First-principles data

Hf3N4 (C2/m), (001) surface, ending in N over Hf, from the bulk band edges | r2SCAN | electron affinity χ: 4.06 eV
BaCaAs2 (P-6m2, #187), (0001)-oriented surface, a half layer of Ba termination above As, from the bulk band edges | HSE06 (remark: The ionisation energy lies outside the usual range, so it may be wrong) | electron affinity χ: 0.94 eV
As2TeSe2 (C2/m, #12), (001)-oriented surface, As termination above Se and Te, from the bulk band edges | HSE06 | electron affinity χ: 4.06 eV
Y(SeO3)F (P21/m, #11), (100)-oriented surface, F termination above Se, from the bulk band edges | r2SCAN | electron affinity χ: 3.40 eV
Nd7S6Cl9 (P2/c, #13), (010)-oriented surface, 2 Cl termination above 2 Cl and 2 Cl, from the bulk band edges | r²SCAN+rVV10 (remark: 4f levels left out) | electron affinity χ: 3.80 eV
LiEu2(CN2)Br3 (Fd-3m, #227), (100)-oriented surface, a half layer of Br termination above Br, from the bulk band edges | HSE06 | electron affinity χ: 1.99 eV
Bi10O12(SeO4)3 (C2, #5), (100)-oriented surface, O termination above Bi, from the bulk band edges | r2SCAN | electron affinity χ: 3.60 eV
Y2CuO4 (Cmce), (311) surface, ending in half a plane of O over 2 O and O, from the bulk band edges | r2SCAN | electron affinity χ: 4.77 eV
calcium tin oxide (Cmcm, #63), (130)-oriented surface, CaO termination above 2 O, from the bulk band edges | r2SCAN | electron affinity χ: 2.06 eV
cobalt pyroborate (P-1, #2), (10-1)-oriented surface, O termination above CoB, from the bulk band edges | HSE06 | electron affinity χ: 2.05 eV
Ge(SO3)2 (P21/c), (10-1) surface, ending in O over O, from the bulk band edges | HSE06 | electron affinity χ: 4.50 eV
InAlCl4 (Pnma, #62), (001)-oriented surface, 2 Cl termination above In, Al and Cl, from the bulk band edges | r²SCAN+rVV10 | electron affinity χ: 2.44 eV
Cd4Te3Se (Pmm2), (010) surface, ending in CdTe over CdSe, from the bulk band edges | r²SCAN+rVV10 | electron affinity χ: 4.59 eV
BiTeSe (C2/m, #12), (001)-oriented surface, BiTe termination above Se, from the bulk band edges | r²SCAN+rVV10 | electron affinity χ: 4.33 eV
MgZn2F6 (P42/mnm, #136), (110)-oriented surface, 3 F termination above Mg2Zn4F6, from the bulk band edges | r2SCAN | electron affinity χ: 3.98 eV
Y2Zr8O19 (P-4m2, #115), (001)-oriented surface, O termination above Zr, O, O and Y, from the bulk band edges | HSE06 | electron affinity χ: 4.85 eV
Ba2LaFe3O9 (P-3m1, #164), (10-11)-oriented surface, a half layer of FeO2 termination above Ba, from the bulk band edges | r2SCAN | electron affinity χ: 3.96 eV
SbAsTe3 (C2/m, #12), (201)-oriented surface, Te termination above Te and As, from the bulk band edges | r²SCAN+rVV10 | electron affinity χ: 4.52 eV
Ba2La2Se5 (Cmce, #64), (201)-oriented surface, La termination above BaSe2, from the bulk band edges | HSE06 | electron affinity χ: 2.33 eV
α-SrCN2 (Pnma), (010) surface, ending in SrCN2 over SrCN2, from the bulk band edges | r2SCAN | electron affinity χ: 0.53 eV
SbN2F5 (Immm, #71), (011)-oriented surface, N termination above N, from the bulk band edges | r²SCAN+rVV10 | electron affinity χ: 5.65 eV
columbite magnesium niobate, (100)-oriented surface, a half layer of Mg termination above O, from the bulk band edges | r2SCAN | electron affinity χ: 1.40 eV
Sr3Nb2O8 (R-3m), (0001) surface, ending in Sr over 3 O, from the bulk band edges | r2SCAN | electron affinity χ: -0.46 eV
Cu2HgSiTe2Se2 (C2), (110) surface, ending in half a plane of Hg over Te, from the bulk band edges | r²SCAN+rVV10 | electron affinity χ: 4.36 eV
triclinic CaGe2O5, (100)-oriented surface, O termination above Ca, from the bulk band edges | HSE06 | electron affinity χ: 3.93 eV
Rb3NaTiO4 (P21/c, #14), (100)-oriented surface, Rb termination above O, from the bulk band edges | HSE06 | electron affinity χ: -0.74 eV
BaSrCuO3 (C2/m, #12), (100)-oriented surface, BaSrO2 termination above Cu2O2, from the bulk band edges | HSE06 | electron affinity χ: 0.71 eV
AgBiF4 (I41/amd, #141), (110)-oriented surface, 2 F termination above AgBi, from the bulk band edges | r2SCAN | electron affinity χ: 2.46 eV
KFe3(SeO4)2(OH)6 (R-3m), (01-12) surface, ending in 2 O over 2 H, from the bulk band edges | HSE06 | electron affinity χ: 4.50 eV
Pb2Ti4O9F2 (C2/m, #12), (10-1)-oriented surface, Pb termination above O, from the bulk band edges | HSE06 | electron affinity χ: 2.77 eV
CaCl2·6H2O (P321, #150), (10-11)-oriented surface, H termination above HO2, from the bulk band edges | r²SCAN+rVV10 | electron affinity χ: 2.00 eV
MgSe2 (Pnnm), (010) surface, ending in Se over Mg, from the bulk band edges | HSE06 | electron affinity χ: 3.84 eV